Calculated properties

Sr on Ga's site in beta-Ga2O3 in C2/m (charge +2, spin 3/2, on the Ga site with 6 O at a mean 2.00 Å, about Cs symmetry, nucleus: O with 2 Ga at 1.87 Å and 1 Sr at 2.34 Å, 3.82 Å from the atom with the most spin) was studied in HSE (remark: a lower, rearranged state exists; a state with opposed spins is lower; the ground state is unsure), where its isotropic ¹⁷O hyperfine coupling a equals -31.3 MHz, its axial ¹⁷O hyperfine coupling b (A∥ = a + 2b) equals -28.2 MHz, its net spin on the atom (in its Voronoi cell) equals 0.529 electrons, its net s spin on the atom (in its PAW sphere) equals 0.015 electrons and its net p spin on the atom (in its PAW sphere) equals 0.446 electrons. The (Ti<sub>Hf</sub>–O<sub>i</sub>) defect complex in monoclinic hafnium oxide in P2<sub>1</sub>/c (charge +1, spin 1/2, about C1 symmetry, nucleus: O with 1 O at 1.36 Å, 1 Ti at 2.10 Å and 2 Hf at 2.35 to 2.37 Å, 1.36 Å from the atom with the most spin) was studied in DD-PBE0 on HSE06 geometries, where its isotropic ¹⁷O hyperfine coupling a equals -21.7 MHz, its axial ¹⁷O hyperfine coupling b (A∥ = a + 2b) equals -39.0 MHz, its quadrupole coupling eQVzz/h of ¹⁷O equals -15.0 MHz and its net spin on the atom (in its Voronoi cell) equals 0.200 electrons. The (C<sub>O</sub>–Hf<sub>Al</sub>) defect complex in α-alumina (charge 0, spin 1/2, about C1 symmetry, nucleus: O with 4 Al at 1.87 to 1.94 Å, 2.83 Å from the atom with the most spin) was studied in r²SCAN on HSE06 geometries (remark: in a test radical the isotropic part was over 25% off the all-electron value), where its isotropic ¹⁷O hyperfine coupling a equals -5.63 MHz and its axial ¹⁷O hyperfine coupling b (A∥ = a + 2b) equals -2.17 MHz. Within r²SCAN on HSE06 geometries, the Au<sub>Zr</sub> defect in m-zirconia (charge +2, spin 1/2, about C1 symmetry, nucleus: O with 1 Au at 2.04 Å and 3 Zr at 2.19 to 2.42 Å, 2.71 Å from the atom with the most spin) (remark: in a test radical the isotropic part was over 25% off the all-electron value) is found to have an isotropic ¹⁷O hyperfine coupling a of -4.44 MHz and an axial ¹⁷O hyperfine coupling b (A∥ = a + 2b) of -4.92 MHz. Sc on Hf's site next to a vacancy of O in HfZrO4 in Pc (polar orthorhombic phase, Hf and Zr in alternate (001) planes, charge 0, spin 1/2, on the O site with 2 Hf and 1 Zr at a mean 2.11 Å, about C1 symmetry, nucleus: O with 2 Hf at 2.02 to 2.20 Å and 1 Zr at 2.15 Å, 4.06 Å from the atom with the most spin) was studied in HSE, where its isotropic ¹⁷O hyperfine coupling a equals -7.93 MHz, its axial ¹⁷O hyperfine coupling b (A∥ = a + 2b) equals -2.04 MHz, its quadrupole coupling eQVzz/h of ¹⁷O equals 1.68 MHz, its field-gradient asymmetry η equals 0.48, its net spin on the atom (in its Voronoi cell) equals 0.038 electrons and its net s spin on the atom (in its PAW sphere) equals 0.001 electrons. Within PBEsol on HSE06 geometries, Ru on Ti's site in rutile TiO2 in P42/mnm (charge +3, spin 1/2, about Cs symmetry, nucleus: O with 1 Ru at 1.74 Å and 2 Ti at 2.19 to 2.20 Å, 1.74 Å from the atom with the most spin) is found to have an isotropic ¹⁷O hyperfine coupling a of 0.23 MHz, an axial ¹⁷O hyperfine coupling b (A∥ = a + 2b) of -0.67 MHz, a quadrupole coupling eQVzz/h of ¹⁷O of -2.44 MHz and a net spin on the atom (in its Voronoi cell) of -0.014 electrons. Ga on Mg's site next to a vacancy of O in MgO in Fm-3m (charge 0, spin 1/2, about C4v symmetry, nucleus: O with 5 Mg at 2.09 to 2.10 Å and 1 Ga at 2.34 Å, 2.34 Å from the atom with the most spin) was studied in HSE, where its isotropic ¹⁷O hyperfine coupling a equals -62.6 MHz, its axial ¹⁷O hyperfine coupling b (A∥ = a + 2b) equals -6.47 MHz, its quadrupole coupling eQVzz/h of ¹⁷O equals -0.96 MHz, its field-gradient asymmetry η equals 0.00, its net spin on the atom (in its Voronoi cell) equals 0.047 electrons and its net s spin on the atom (in its PAW sphere) equals 0.007 electrons.